We ran hybrid DFT (HSE06) on V4 W1 [#166] and found that its computed Eg is 0.00 eV.